DFT results

TaCuZn2(110) (P4mm) (d_slab = 5.9 Å) was studied in vdW-DF-cx, where its average DOS within approximately ±0.2 eV of the Fermi level equals 0.451 states/eV per atom.
W2SeTe3 (P-3m1) was studied in r²SCAN+rVV10, where its cell parameter a equals 3.476 Å and its cell parameter along the c axis equals 27.92 Å.
Within HISS, a neutral S vacancy (site 6 of 9) in a sheet of W2Mo3S9Se (supercell of 30 atoms) is found to have a computed largest eigenvalue gap in the neighborhood of the Fermi level of 1.712 eV and a computed electronic gap between occupied and empty levels of 1.712 eV.
Mo3GeSi5(010) (Imm2) (d_slab = 9.6 Å) was studied in HSE06 (remark: doubtful: it includes the strain energy of another functional's geometry), where its γ_surf equals 3.1 J/m2.
Within HISS, a substitutional Cu impurity at the Ga site in Y2GaSi2 (P4/mbm) (1 in every 6 substituted) is found to have an average DOS within approximately ±0.4 eV of the Fermi level of 0.268 states/eV per atom.
Within HSE06, neutral interstitial F in glaserite-type K3NaMo2O8 (P-3m1) (supercell of 42 atoms) is found to have a computed largest eigenvalue gap in the neighborhood of the Fermi level of 3.003 eV, a computed electronic gap between occupied and empty levels of 3.003 eV, a total magnetic moment per cell of 1 μ_B and a largest local spin magnetic moment μ_spin of 0.717 μ_B.
Sr substituting for In in Pd3In (Pm-3m) (1 in 8) was studied in r2SCAN, where its average DOS within approximately ±0.4 eV of the Fermi level equals 0.688 states/eV per atom.
The (100) surface of ScRh2Si2 (I4/mmm) (3.9 Å film) was studied in r²SCAN+rVV10, where its average DOS within approximately ±0.2 eV of the Fermi level equals 0.685 states/eV per atom.
UBiTe(100) (P4/nmm) (d_slab = 6.5 Å) was studied in r2SCAN, where its average DOS within approximately ±0.2 eV of the Fermi level equals 0.769 states/eV per atom, its spin polarization near E_F equals 54.99 % and its largest local spin magnetic moment μ_spin equals 2.622 μ_B.
MgRuNiAl(110) (F-43m) (d_slab = 12.6 Å) was studied in HSE12, where its computed E_g equals 0.0 eV.
Within PBEsol, a substitutional In impurity at the Sn site (next to 3 Ge and 1 Sn) in Sn3Ge5Si4 (Cm) (1 in every 9 substituted) is found to have a computed electronic gap between occupied and empty levels of 0.000 eV.
ZrNiBi (F-43m) was studied in HSE06, where its average DOS within approximately ±0.4 eV of the Fermi level equals 0.432 states/eV per atom.
A substitutional Ge impurity at the In site (site 1 of 2) in Y3Sc3In2N8 (Pm) (1 in every 4 substituted) was studied in r²SCAN+rVV10 (remark: doubtful: the moment doesn't fit the electron count, so bands are partly filled on this k-mesh), where its total magnetic moment per cell equals 0.875 μ_B and its largest local spin magnetic moment μ_spin equals 0.176 μ_B.
Y2NbVSe8 (I-4) was studied in PET-OMAD-S (machine-learned potential), where its enthalpy of formation equals -1.0 eV per atom.
Within r2SCAN, a substitutional Se impurity at the S site (site 3 of 3) in CdHg2S3 (Cc) (1 in every 18 substituted) is found to have a cell parameter a of 7.253 Å, a lattice constant b of 12.57 Å, a cell parameter along the c axis of 7.259 Å, a mean distance between the dopant and its 4 nearest neighbours of 2.654 Å and an atomic volume change ΔΩ/Ω_0 of 0.713 %.
Li5ReN4(010) (Pmmn) (d_slab = 13.4 Å) was studied in PBEsol, where its ionization energy equals 4.1 eV.
YCo2In (Pmma) was studied in PBEsol, where its net spin moment equals 0.5 μB/atom.
GdTlSe2(11-20) (R-3m) (d_slab = 4.1 Å) was studied in LDA+U+SOC, where its net spin moment equals 1.7 μB/atom.
Within HSE06, Ru2Ni2Cu3(11-20) (R3m) (d_slab = 3.9 Å) (remark: doubtful: it includes the strain energy of another functional's geometry) is found to have a γ_surf of 1.7 J/m2.
Zn2HgO3 (C2/m) was studied in PBEsol, where its D_calc equals 8.790 g/cc, its average nearest-neighbour interatomic distance equals 2.050 Å and its average nearest-neighbor distance around Zn (CN = 6) equals 2.127 Å.
Within PBEsol, CdSnZnO3 (P21/m) (remark: doubtful) is found to have a reciprocal of the direction-averaged inverse hole effective mass of 1.020 m_e.
BaRhPdBi2 (P2_1/m) was studied in SevenNet-0 (machine-learned potential) (remark: without LO-TO splitting), where its top zone-centre optical mode equals 157 cm⁻¹.
Within PBEsol, a neutral As-on-Cd antisite (4-fold site) in KCd4As3 (R-3m) (32-atom cell) is found to have an average DOS within approximately ±0.4 eV of the Fermi level of 0.143 states/eV per atom.
A neutral Ba vacancy in BaRu2BP (I4mm) (25-atom cell) was studied in r2SCAN (remark: doubtful: the average over energy may be far from the value at the Fermi level itself, and can even change the other way), where its average DOS within approximately ±0.4 eV of the Fermi level equals 0.386 states/eV per atom.
Hf2Ta3Nb2C7 (I4mm) was studied in PBEsol, where its average DOS within approximately ±0.4 eV of the Fermi level equals 0.301 states/eV per atom, its Hill-averaged shear modulus G_H equals 219.4 GPa, its E_VRH equals 532.2 GPa, its elastic modulus C11 equals 589.7 GPa, its elastic modulus C12 equals 224.6 GPa and its elastic modulus C13 equals 113.1 GPa.
ordered InSe0.625S0.375 (Cm) was studied in evGW0@PBEsol, where its computed E_g equals 1.3 eV.
Within PBEsol, a (010) slab of PdZn5 (roughly 12 Å in thickness, outermost Zn sites occupied by In) is found to have a vacuum work function of 3.8 eV.
P substituting for O in NiAs-type BaO (P63/mmc) (1 in 24) was studied in r2SCAN (remark: doubtful: two programs disagree under PBEsol), where its largest local spin magnetic moment μ_spin equals 0.623 μ_B.
A neutral Sn vacancy in NiSn2 (Fm-3m) (24-atom supercell, Ni-rich conditions) was studied in LDA (remark: doubtful: it includes the strain energy of another functional's geometry), where its ΔE_f equals 1.5 eV.
Within r2SCAN, Hf2TiAl3(10-10) (P6_3/mmc) (d_slab = 4.6 Å) is found to have a computed E_g of 0.0 eV.
A substitutional C impurity at the N site (site 8 of 8) in ScIn3Ga4N8 (Pm) (1 in every 16 substituted) was studied in r2SCAN, where its computed largest eigenvalue gap in the neighborhood of the Fermi level equals 1.190 eV and its computed electronic gap between occupied and empty levels equals 0.000 eV.
Within r2SCAN, ordered InAs0.5Sb0.5(110) (I-42d) (d_slab = 8.9 Å) is found to have an average nearest-neighbour interatomic distance of 2.681 Å, a slab thickness between the outermost nuclei of 7.376 Å and a minimum atomic pair distance r_min of 2.613 Å.